Calculated properties

- the insertion of SiHCl into H3Si-NH2: ωB97M-V (Psi4) binding energy of the pre-reaction complex 87.29 kJ/mol, ΔE‡ for insertion -19.72 kJ/mol, ΔEr -192.23 kJ/mol